First-principles data

- one Sr atom on free-standing nanoporous graphene with a H-terminated one-ring pore (6 C atoms removed, 6 rim atoms each bonded to one H): r2SCAN+rVV10 (remark: this method missed its lab check) binding energy (at its deepest site, against the free atom, positive if bound) 1.23 eV, energy relative to the free atom (at the transition state for passing through) 0.38 eV, energy relative to bulk Sr (at its deepest site) 0.74 eV, energy relative to bulk Sr (at the transition state for passing through) 2.36 eV, energy relative to an adatom on the pristine sheet (at its deepest site) 0.02 eV, energy relative to an adatom on the pristine sheet (at the transition state for passing through) 1.64 eV
- third intermediate in the aqueous cleavage of the Ge-Sn bond of GeF3-SnH3 (a cluster model of GeSn) by F⁻, 3 further explicit waters, etchant at 1 mol/L, associative path; at this point: with the bond broken and a new group on the center: ωB97M-V/SMD//B3LYP-D4 intrinsic atomic orbital charge on the central Ge 1.95 e, intrinsic atomic orbital charge on the leaving Sn -0.13 e, Ge-O Wiberg bond order (new bond) 0.61